DFT results

monoclinic hafnia in P21/c, Ba-F pair (Ba_Hf–F_O), at the O site with 3 Hf neighbors (average distance 2.08 Å), spin moment 1 μB in the +2 charge state and 0 μB in the +1 charge state; HISS (remark: such values missed their lab check); Franck–Condon relaxation energy in charge state +2 after a vertical transition from charge state +1 1.34 eV; S (q = +2, from the q = +1 geometry) 45; effective harmonic phonon energy of the q = +2 potential energy curve in the +2/+1 configuration coordinate diagram 26 meV; Franck–Condon relaxation energy in charge state +1 after a vertical transition from charge state +2 1.60 eV; S (q = +1, from the q = +2 geometry) 49; effective harmonic phonon energy of the q = +1 potential energy curve in the +2/+1 configuration coordinate diagram 29 meV
4H-silicon carbide, F-F pair (F_C–F_i), quasi-cubic C site, spin moment 1 μB in charge state +1 and 0 μB in charge state 0; r²SCAN (remark: such values missed their lab check); Franck–Condon relaxation energy in charge state +1 after a vertical transition from charge state 0 0.14 eV; S (q = +1, from the q = 0 geometry) 1.7; effective harmonic phonon energy of the q = +1 potential energy curve in the +1/0 configuration coordinate diagram 52 meV; Franck–Condon relaxation energy in charge state 0 after a vertical transition from charge state +1 0.14 eV; S (q = 0, from the q = +1 geometry) 1.7; effective harmonic phonon energy of the q = 0 potential energy curve in the +1/0 configuration coordinate diagram 50 meV
beta-gallium(III) oxide in C2/m, P atom occupying an O lattice site, on the O site with 4 Ga neighbours at a mean 2.01 Å, and after taking an electron on the O site with 3 Ga neighbours at a mean 1.87 Å, net spin 0 μB at charge +7 and 1 μB at charge +6; r²SCAN (remark: it has rearranged away from the named sites; the same atoms are lower as another defect; one charge is never the lowest (negative U); an unsure charge correction; from an extrapolated curve; such values missed their lab check); Franck–Condon relaxation energy in charge state +6 after a vertical transition from charge state +7 2.56 eV